Simulation summary

When K2ScRuO6 (Fm-3m) is calculated with DFT-HSE06, the average DOS within approximately ±0.4 eV of the Fermi level is 0.321 states/eV per atom.
When a neutral Sr vacancy (site 3 of 4) in Sr6IrRh (Amm2) (24-atom cell, from the pure elements) is calculated with PET-OMat-S (machine-learned potential), the ΔEf is 1.30 eV.
When Ca6Cu2N4SO (I4/mmm) is calculated with MACE-MPA-0 (machine-learned potential), the bulk modulus B0 is 78 GPa.
We ran DFT-r2SCAN on In4Ga4Al4P11N (Fmm2) and found that its volume is 21.0 Å³/atom.